compound; space group; method; computed bandgap [eV]
monoclinic Li3H3P2; Pm; DD-r²SCANH; 3.51